DFT results

InGaS<sub>2</sub> [R3m], uniaxially strained by +1% along [0001] | r²SCAN+D3(BJ) | E<sub>strain</sub> 0.225 meV atom⁻¹ | uniaxial stress (+ tensile, − compressive) 0.295 GPa
CdMgS2 [Pmn21], +1.2% uniaxial strain along [001] | optB88-vdW | E<sub>strain</sub> 0.255 meV atom⁻¹ | uniaxial stress (+ tensile, − compressive) 0.343 GPa
GaAl<sub>2</sub>As<sub>3</sub> [I-4m2], biaxially strained by +2.4% in the (110) plane | DFT-PBEsol | E<sub>strain</sub> 8.401 meV atom⁻¹ | average in-plane stress (tensile positive) 2.425 GPa
LaHS<sub>2</sub> [P2<sub>1</sub>/m], uniaxially strained by -2% along [100] | DFT-PBEsol | E<sub>strain</sub> 1.757 meV atom⁻¹ | uniaxial stress (+ tensile, − compressive) -1.286 GPa
Al<sub>5</sub>PSb<sub>4</sub> [I-4], biaxially strained by -1.2% in the (001) plane | DFT-r2SCAN | E<sub>strain</sub> 2.451 meV atom⁻¹ | average in-plane stress (tensile positive) -1.211 GPa
SnGe<sub>3</sub>Si<sub>6</sub> [Imm2], biaxially strained by +3% in the (100) plane | BEEF-vdW | E<sub>strain</sub> 20.22 meV atom⁻¹ | average in-plane stress (tensile positive) 4.588 GPa
AgAlSiS<sub>4</sub> [I-4], biaxially strained by +0.5% in the (001) plane | DFT (LDA) | E<sub>strain</sub> 0.127 meV atom⁻¹ | average in-plane stress (tensile positive) 0.196 GPa
half-Heusler NbRhSn, uniaxially strained by +1.5% along [111] | PET-MAD-S 1.6 (machine-learned potential) | E<sub>strain</sub> 2.006 meV atom⁻¹ | uniaxial stress (+ tensile, − compressive) 2.158 GPa
In<sub>2</sub>Te<sub>5</sub> [C2/m], uniaxially strained by +1.5% along [010] | rVV10 | E<sub>strain</sub> 1.022 meV atom⁻¹ | uniaxial stress (+ tensile, − compressive) 0.612 GPa
half-Heusler TiPtGe, biaxially strained by -3% in the (110) plane | SCAN+rVV10 | E<sub>strain</sub> 32.09 meV atom⁻¹ | average in-plane stress (tensile positive) -11.20 GPa
Pt<sub>2</sub>P<sub>3</sub>N [P2<sub>1</sub>], uniaxially strained by -4.5% along [010] | DFT-r2SCAN | E<sub>strain</sub> 35.93 meV atom⁻¹ | uniaxial stress (+ tensile, − compressive) -18.60 GPa
InAl<sub>3</sub>PAs<sub>3</sub> [Pmm2], uniaxially strained by -3% along [010], zero transverse strain | DFT-r2SCAN | E<sub>strain</sub> 9.600 meV atom⁻¹ | uniaxial stress (+ tensile, − compressive) -4.458 GPa
GaAl<sub>2</sub>P<sub>3</sub> [P3m1], biaxially strained by -1.2% in the (0001) plane | GFN1-xTB (tight binding) | E<sub>strain</sub> 2.840 meV atom⁻¹ | average in-plane stress (tensile positive) -1.833 GPa
ilmenite-type ZnTiO<sub>3</sub>, biaxially strained by +1.2% in the (0001) plane | SG4 | E<sub>strain</sub> 3.436 meV atom⁻¹ | average in-plane stress (tensile positive) 4.697 GPa
MoO<sub>3</sub> [P6<sub>3</sub>], (10-10) in-plane biaxial strain of +2.4%, no out-of-plane cell relaxation | PET-OMat-S (machine-learned potential) | E<sub>strain</sub> 7.682 meV atom⁻¹ | average in-plane stress (tensile positive) 3.716 GPa
8H-ZnS, biaxially strained by +1.6% in the (11-20) plane | DFT-r2SCAN | E<sub>strain</sub> 4.404 meV atom⁻¹ | average in-plane stress (tensile positive) 2.242 GPa
KAlSbH [R3m], biaxially strained by -1% in the (0001) plane | PET-OMat-S (machine-learned potential) | E<sub>strain</sub> 1.356 meV atom⁻¹ | average in-plane stress (tensile positive) -0.816 GPa
paramontroseite VO<sub>2</sub>, biaxially strained by -2.4% in the (010) plane | SevenNet-0 (machine-learned potential) (remark: doubtful: it relaxed to a cell whose proportions differ from the given one's by over 8%) | E<sub>strain</sub> 6.564 meV atom⁻¹ | average in-plane stress (tensile positive) -4.016 GPa
VFe<sub>4</sub>AlSi<sub>2</sub> [R-3m], (10-10) in-plane biaxial strain of -2.25%, no out-of-plane cell relaxation | DFT-r2SCAN | E<sub>strain</sub> 23.05 meV atom⁻¹ | average in-plane stress (tensile positive) -16.28 GPa
InAl<sub>6</sub>N<sub>7</sub> [R3m], uniaxially strained by -0.5% along [0001] | DFT-r2SCAN | E<sub>strain</sub> 0.365 meV atom⁻¹ | uniaxial stress (+ tensile, − compressive) -2.099 GPa
MgHgSn<sub>2</sub>As<sub>3</sub>P [P1], biaxially strained by +2.25% in the (001) plane | DFT-PBEsol | E<sub>strain</sub> 5.319 meV atom⁻¹ | average in-plane stress (tensile positive) 1.380 GPa
Ga<sub>3</sub>AlPAs<sub>3</sub> [P3m1], biaxially strained by -1% in the (0001) plane | AM05 | E<sub>strain</sub> 2.532 meV atom⁻¹ | average in-plane stress (tensile positive) -1.762 GPa
InGaZnO<sub>4</sub> [R3m], applied [0001]–[11-20] shear of +3% | PET-OMAD-S (machine-learned potential) | E<sub>strain</sub> 1.934 meV atom⁻¹ | τ<sub>shear</sub> 1.786 GPa
SrCuO2 [Cmcm], +2.4% shear strain between [010] and [001] | PET-OMat-S (machine-learned potential) | E<sub>strain</sub> 1.807 meV atom⁻¹ | τ<sub>shear</sub> 1.635 GPa